First-principles data

Calculations on C8H20Cu2I2N4S4 (P-1) (at 2 GPa) with TM yield a calculated direct band gap of 2.031 eV.

With optPBE-vdW, we obtain for monoclinic CaOF (C2/m) (remark: doubtful) a direction-averaged hole mass mh (harmonic mean) of 7.863 mₑ.